Task: estimate the DFT (r2SCAN) result for CrCmOS2 [C2/m].
Answer: mean Bader effective charge Q_B of Cr 1.48 e, mean net Bader charge per curium atom 1.99 e, mean Bader effective charge Q_B of O -1.30 e and mean Bader effective charge Q_B of S -1.09 e

Q: What does r2SCAN+U give for Cu2Ge(PO4)2(OH)2·4H2O [P21/c]?
A: The mean Bader effective charge Q_B of Cu is 1.34 e, the mean Bader effective charge Q_B of Ge is 2.64 e, the mean Bader effective charge Q_B of H is 0.63 e, the mean Bader effective charge Q_B of P is 3.88 e and the mean Bader effective charge Q_B of O is -1.38 e.

Task: estimate the DFT (r2SCAN) result for ZrCrSi [I4/mmm].
Answer: mean Bader effective charge Q_B of Zr 1.37 e, mean Bader effective charge Q_B of Cr 0.34 e and mean Bader effective charge Q_B of Si -1.70 e

Task: estimate the r2SCAN+rVV10 result for C5H9LiO2 [P21/c].
Answer: mean Bader effective charge Q_B of Li 0.90 e, mean Bader effective charge Q_B of H 0.01 e, mean Bader effective charge Q_B of C 0.35 e and mean Bader effective charge Q_B of O -1.36 e

Task: estimate the r2SCAN+rVV10 result for triclinic C16H20Br4CdN6O8 [P-1].
Answer: mean Bader effective charge Q_B of Cd 1.38 e, mean Bader effective charge Q_B of C 0.54 e, mean Bader effective charge Q_B of O -1.26 e, mean Bader effective charge Q_B of N -0.98 e, mean Bader effective charge Q_B of H 0.30 e and mean Bader effective charge Q_B of Br -0.02 e

Task: estimate the DFT (r2SCAN) result for Ag6Cu6Sb4SeS12 [I-43m].
Answer: mean Bader effective charge Q_B of Ag 0.36 e, mean Bader effective charge Q_B of Cu 0.60 e, mean Bader effective charge Q_B of Sb 1.11 e, mean Bader effective charge Q_B of Se -0.65 e and mean Bader effective charge Q_B of S -0.79 e

Q: What does DFT (r2SCAN) give for orthorhombic Er5Ni3Al3Ge4 [Pmmn]?
A: The mean Bader effective charge Q_B of Er is 1.50 e, the mean Bader effective charge Q_B of Ni is -1.16 e, the mean Bader effective charge Q_B of Al is 0.75 e and the mean Bader effective charge Q_B of Ge is -1.56 e.

Q: What does DFT (r2SCAN) give for orthorhombic ScRuB4 [Cmmm]?
A: The mean Bader effective charge Q_B of Sc is 1.72 e, the mean Bader effective charge Q_B of Ru is 0.02 e and the mean Bader effective charge Q_B of B is -0.43 e.

Task: estimate the DFT (r2SCAN) result for Ti8CO3 [C2/m].
Answer: mean Bader effective charge Q_B of Ti 0.81 e, mean Bader effective charge Q_B of C -2.06 e and mean Bader effective charge Q_B of O -1.46 e

Q: What does r2SCAN+rVV10 give for orthorhombic Ba2AgBi3 [Pmm2]?
A: The mean Bader effective charge Q_B of Ba is 1.30 e, the mean Bader effective charge Q_B of Ag is -0.41 e and the mean Bader effective charge Q_B of Bi is -0.73 e.

Q: What does DFT (r2SCAN) give for Mg14ZrGa [Amm2]?
A: The mean Bader effective charge Q_B of Mg is 0.52 e, the mean Bader effective charge Q_B of Zr is -3.94 e and the mean Bader effective charge Q_B of Ga is -2.41 e.

Task: estimate the r2SCAN+U+rVV10 result for monoclinic Ag3FeBr6 [P21].
Answer: mean Bader effective charge Q_B of Ag 0.51 e, mean Bader effective charge Q_B of Fe 1.39 e and mean Bader effective charge Q_B of Br -0.49 e

Task: estimate the DFT (r2SCAN) result for monoclinic ordered W0.5Mo0.5Si2 [C2/m].
Answer: mean Bader effective charge Q_B of W 0.09 e, mean Bader effective charge Q_B of Mo 0.17 e and mean Bader effective charge Q_B of Si -0.06 e

Task: estimate the DFT (r2SCAN) result for trigonal Eu3MgTa2O9 [P-3m1].
Answer: mean Bader effective charge Q_B of Eu 1.64 e, mean Bader effective charge Q_B of Mg 1.76 e, mean Bader effective charge Q_B of Ta 2.94 e and mean Bader effective charge Q_B of O -1.40 e

Task: estimate the DFT (r2SCAN) result for rhombohedral BaNiIr2 [R3m].
Answer: mean Bader effective charge Q_B of Ba 1.32 e, mean Bader effective charge Q_B of Ni -0.06 e and mean Bader effective charge Q_B of Ir -0.63 e

Q: What does r2SCAN+rVV10 give for rhombohedral PbCd3Cl8 [R-3m]?
A: The mean Bader effective charge Q_B of Pb is 1.32 e, the mean Bader effective charge Q_B of Cd is 1.22 e and the mean Bader effective charge Q_B of Cl is -0.62 e.

Q: What does DFT (r2SCAN) give for monoclinic Ba8SrGa2 [C2/m]?
A: The mean Bader effective charge Q_B of Ba is 0.60 e, the mean Bader effective charge Q_B of Sr is -0.52 e and the mean Bader effective charge Q_B of Ga is -2.15 e.

Task: estimate the DFT (r2SCAN) result for hexagonal Zr3PtAu2Al3 [P-62m].
Answer: mean Bader effective charge Q_B of Zr 1.69 e, mean Bader effective charge Q_B of Pt -3.84 e, mean Bader effective charge Q_B of Au -2.96 e and mean Bader effective charge Q_B of Al 1.56 e

Task: estimate the DFT (r2SCAN) result for orthorhombic CuInHfS4 [Imma].
Answer: mean Bader effective charge Q_B of Cu 0.61 e, mean Bader effective charge Q_B of In 1.44 e, mean Bader effective charge Q_B of Hf 2.25 e and mean Bader effective charge Q_B of S -1.08 e

Q: What does DFT (r2SCAN) give for tetragonal URh2Ge2 [I4/mmm]?
A: The mean Bader effective charge Q_B of U is 1.61 e, the mean Bader effective charge Q_B of Rh is -0.66 e and the mean Bader effective charge Q_B of Ge is -0.15 e.

Task: estimate the r2SCAN+rVV10 result for trigonal ordered Cs0.5Rb0.5ZnAs [P-3m1].
Answer: mean Bader effective charge Q_B of Cs 0.72 e, mean Bader effective charge Q_B of Rb 0.74 e, mean Bader effective charge Q_B of Zn 0.37 e and mean Bader effective charge Q_B of As -1.10 e

Task: estimate the DFT (r2SCAN) result for monoclinic Sr(IO3)2·H2O [C2/c].
Answer: mean Bader effective charge Q_B of Sr 1.72 e, mean Bader effective charge Q_B of H 0.62 e, mean Bader effective charge Q_B of I 2.66 e and mean Bader effective charge Q_B of O -1.18 e

Task: estimate the r2SCAN+rVV10 result for orthorhombic Ba2TiSeS3 [Immm].
Answer: mean Bader effective charge Q_B of Ba 1.49 e, mean Bader effective charge Q_B of Ti 1.84 e, mean Bader effective charge Q_B of Se -1.08 e and mean Bader effective charge Q_B of S -1.25 e

Q: What does DFT (r2SCAN) give for V4MoFe3 [Pmmm]?
A: The mean Bader effective charge Q_B of V is 0.75 e, the mean Bader effective charge Q_B of Mo is -0.73 e and the mean Bader effective charge Q_B of Fe is -0.76 e.

Q: What does DFT (r2SCAN) give for rhombohedral Cs2KAl3F12 [R-3m]?
A: The mean Bader effective charge Q_B of Cs is 0.94 e, the mean Bader effective charge Q_B of K is 0.90 e, the mean Bader effective charge Q_B of Al is 2.64 e and the mean Bader effective charge Q_B of F is -0.89 e.

Task: estimate the DFT (r2SCAN) result for Sr2Pd4Bi3As [P-4m2].
Answer: mean Bader effective charge Q_B of Sr 1.45 e, mean Bader effective charge Q_B of Pd -0.59 e, mean Bader effective charge Q_B of Bi -0.03 e and mean Bader effective charge Q_B of As -0.44 e

Q: What does r2SCAN+rVV10 give for Ba3Pt [Cmmm]?
A: The mean Bader effective charge Q_B of Ba is 0.63 e and the mean Bader effective charge Q_B of Pt is -1.90 e.

Q: What does r2SCAN+rVV10 give for orthorhombic YGaS3 [Ama2]?
A: The mean Bader effective charge Q_B of Y is 2.05 e, the mean Bader effective charge Q_B of Ga is 1.32 e and the mean Bader effective charge Q_B of S is -1.12 e.

Task: estimate the DFT (r2SCAN) result for orthorhombic YZr2 [Cmcm].
Answer: mean Bader effective charge Q_B of Y 0.94 e and mean Bader effective charge Q_B of Zr -0.47 e

Q: What does DFT (r2SCAN) give for monoclinic Fe3ZnB2 [C2/m]?
A: The mean Bader effective charge Q_B of Fe is 0.38 e, the mean Bader effective charge Q_B of Zn is 0.07 e and the mean Bader effective charge Q_B of B is -0.60 e.

Task: estimate the r2SCAN+rVV10 result for monoclinic La6Ge2SbTe3 [C2/m].
Answer: mean Bader effective charge Q_B of La 1.57 e, mean Bader effective charge Q_B of Ge -1.90 e, mean Bader effective charge Q_B of Sb -1.64 e and mean Bader effective charge Q_B of Te -1.33 e

Q: What does r2SCAN+rVV10 give for rhombohedral CuAsCl [R-3m]?
A: The mean Bader effective charge Q_B of Cu is 0.59 e, the mean Bader effective charge Q_B of As is 0.00 e and the mean Bader effective charge Q_B of Cl is -0.60 e.